{"compound": "MoN(10-10)/NiO(100) interface", "method": "r2SCAN+rVV10 with HSE06 band edges", "remark": "this method failed a lab check: a barrier's change between two metals on one substrate", "electron barrier height [eV]": 1.51, "hole barrier height [eV]": 3.11}
{"compound": "GaIrMgNi", "space_group": "#216", "method": "r²SCAN", "convex hull distance ΔE_hull [meV/atom]": 35}
{"compound": "Mg2IrAg", "space_group": "P4/mmm", "method": "r²SCAN", "zz component of the Ir electric-field-gradient tensor in its principal axis system [×10²¹ V/m²]": -17.0, "asymmetry parameter of the electric field gradient at Ir": 0.00}
{"compound": "Ba₄O₅Sr", "space_group": "#87", "system": "Li_Sr defect, growth conditions most conducive to defect formation", "method": "r2SCAN with HSE06 band edges", "E_form (EF at midgap) [eV]": 0.38}
{"compound": "erniggliite (As₂S₆SnTl₂)", "method": "r2SCAN+rVV10 and r2SCAN", "hole polaron effective mass [mₑ]": 2.1}
{"compound": "Pt₆RhRu₂", "space_group": "#12", "method": "r²SCAN", "asymmetry parameter of the electric field gradient at Ru": 0.63}
{"compound": "AlGa₂N₃", "space_group": "#44", "system": "Gaᵢ defect, growth conditions most conducive to defect formation", "method": "r2SCAN with HSE06 band edges", "E_form at the VBM (q = +3) [eV]": -0.64}
{"compound": "Fe7Ir", "space_group": "P4/mmm", "method": "r2SCAN + spin-orbit coupling", "Ir orbital moment for magnetization along the c axis [μ_B]": 0.067, "local orbital moment on Ir for spin quantisation along the a axis [μ_B]": 0.050}
{"compound": "In₂S₃ (indium sulphide)", "space_group": "#9", "method": "r2SCAN+rVV10 and r2SCAN", "hole polaron effective mass [mₑ]": 1.5}
{"compound": "GeO₁₆Sn₇", "space_group": "#71", "system": "Geᵢ defect, growth conditions most conducive to defect formation", "method": "r2SCAN with HSE06 band edges", "remark": "further charges may be stable", "E_form (EF at midgap) [eV]": -1.36}
{"compound": "FeNi₂Zn", "space_group": "#123", "method": "r2SCAN + spin-orbit coupling", "MAE per unit volume [MJ/m³]": -0.26, "MAE [meV per magnetic atom]": -0.025}
{"compound": "Ag₂GeTe₄Zn", "space_group": "#82", "method": "GW (G0W0 from r2SCAN)", "calculated electronic band gap [eV]": 0.98}
{"compound": "CdO (cadmium(II) oxide)", "space_group": "#156", "system": "free holes", "method": "r2SCAN + spin-orbit coupling", "remark": "The undoped crystal's own electrons and holes change the coefficient by 10 μV/K or more up to 10¹⁹ per cm³ at 300 K, up to 10²⁰ at 600 K and up to 10²⁰ at 900 K, and the second set's often at heavier doping and lower temperature too. Those values, of which some even have their sign reversed, hang on the gap, and on giving electrons and holes the same relaxation time. r2SCAN usually makes a gap too narrow. HSE06 gives these bands a gap of 1.04 eV", "maximum power factor per unit relaxation time (PF/τ) for Seebeck magnitudes ≥ 100 μV/K at 300 K [×10¹⁰ W/(m K² s)]": 9.1}
{"compound": "Ag₂S₂Se₂SnSr", "space_group": "#5", "method": "GW (G0W0 from r2SCAN)", "calculated min. direct gap [eV]": 1.79, "calculated band gap including spin-orbit coupling [eV]": 1.12, "calculated spin-orbit-corrected direct band-gap energy [eV]": 1.79}
{"compound": "TaMnPt2", "space_group": "P4/mmm", "method": "r²SCAN", "zz component of the Pt electric-field-gradient tensor in its principal axis system [×10²¹ V/m²]": 2.45, "asymmetry parameter of the electric field gradient at Pt": 0.27}
{"compound": "Al₄CdP₄Se", "space_group": "#160", "method": "HSE06 + spin-orbit coupling", "intrinsic electrical conductivity divided by the relaxation time at 900 K [×10¹⁸ per Ω m s]": 1e-05}
{"compound": "amorphous Ti-Zr-Si (30 at.% Zr and 27 at.% Si, balance Ti)", "method": "r²SCAN", "remark": "a learned potential made the glass; the density missed its lab check", "mean coordination by solid-angle shells": 11.883, "mean bond length by solid-angle shells [Å]": 2.942}
{"compound": "CaTiS₃ (calcium titanium sulfide)", "space_group": "#62", "method": "r2SCAN + spin-orbit coupling", "remark": "The undoped crystal's own electrons and holes change the coefficient by 10 μV/K or more up to 10¹⁸ per cm³ at 600 K and up to 10¹⁹ at 900 K, and the second set's often at heavier doping and lower temperature too. Those values, of which some even have their sign reversed, hang on the gap, and on giving electrons and holes the same relaxation time. r2SCAN usually makes a gap too narrow. HSE06 gives these bands a gap of 1.00 eV", "intrinsic thermopower at 300 K [uV/K]": 14}
{"compound": "Bi₄S₃Te₃", "space_group": "#160", "method": "HSE06 + spin-orbit coupling", "intrinsic Saa(300 K) [uV/K]": 5, "intrinsic Saa(600 K) [uV/K]": -8, "intrinsic Saa(900 K) [uV/K]": -28}
{"compound": "Au₂GeSn", "space_group": "#166", "method": "r²SCAN", "zz component of the Au electric-field-gradient tensor in its principal axis system [×10²¹ V/m²]": 3.16, "asymmetry parameter of the electric field gradient at Au": 0.08, "absolute value of the nuclear quadrupole coupling constant of gold [MHz]": 41.7, "highest nuclear quadrupole resonance frequency of gold [MHz]": 20.9}
{"compound": "CdO₄Pd₃", "space_group": "#223", "system": "free holes", "method": "HSE06 + spin-orbit coupling", "thermoelectric power at 900 K and a carrier density of 1e+18 cm⁻³ [uV/K]": -47, "thermoelectric power at 900 K and a carrier density of 1e+19 cm⁻³ [uV/K]": 15, "thermoelectric power at 900 K and a carrier density of 1e+20 cm⁻³ [uV/K]": 316, "thermoelectric power at 900 K and a carrier density of 1e+21 cm⁻³ [uV/K]": 209}
{"compound": "C12H16AuNS", "space_group": "P-1", "method": "r2SCAN+rVV10", "asymmetry parameter of the electric field gradient at N": 0.10, "highest nuclear quadrupole resonance frequency of nitrogen [MHz]": 0.282, "zz component of the Au electric-field-gradient tensor in its principal axis system [×10²¹ V/m²]": -76.9, "asymmetry parameter of the electric field gradient at Au": 0.19}
{"compound": "O₂SbTl", "space_group": "#15", "method": "r2SCAN+rVV10", "Tl a-axis RMS displacement at 298 K [Å]": 0.130, "square root of the b-axis mean-square displacement of Tl at 298 K [Å]": 0.135, "Tl c-axis RMS displacement at 298 K [Å]": 0.134, "Sb a-axis RMS displacement at 298 K [Å]": 0.114, "square root of the b-axis mean-square displacement of Sb at 298 K [Å]": 0.123, "Sb c-axis RMS displacement at 298 K [Å]": 0.092}
{"compound": "IrLa₃Mg", "space_group": "#2", "method": "r²SCAN", "zz component of the Ir electric-field-gradient tensor in its principal axis system [×10²¹ V/m²]": 27.2, "asymmetry parameter of the electric field gradient at Ir": 0.85}